Crystal & System & Functional & Remark & Mean electrostatic potential at layer 2's atoms minus layer 1's (from the bottom) [mV] & Mean electrostatic potential at layer 3's atoms minus layer 2's (from the bottom) [mV] \\
\hline
3-layer WS$_{2}$ nanosheet with AbA CaC AbA interlayer registry & atomic planes listed from the bottom, A/B/C for anions and a/b/c for cations & optB86b-vdW & not checked against measurements & 63.4 & -63.4 \\